Computed values

We ran DFT (r2SCAN) on the point defect Pd_{Cu} in orthorhombic Al3Cu2NiScY2 (No. 38) (sublattice concentration 1/8) and found that its D(E) averaged from about 0.4 eV below to about 0.4 eV above E_F is 0.670 states/eV per atom.
We ran DFT (PBEsol) on the neutral point defect V_{O} (site 2 of 4) in orthorhombic K3NbO9Ta2 (No. 65) (30-site supercell, all Δμ = 0 relative to the elemental phases) and found that its defect formation enthalpy ΔH_f is 5.72 eV.
When the (111) surface of Y3Al (Pm-3m) (10.9 Å film) is calculated with hybrid DFT (HSE06) (remark: doubtful: it includes the strain energy of another functional's geometry), the specific surface energy is 1.02 J/m^2.
We ran r2SCAN+SOC on tetragonal CuPdV3 (No. 107) and found that its D(E) averaged from about 0.2 eV below to about 0.2 eV above E_F is 0.830 states/eV per atom.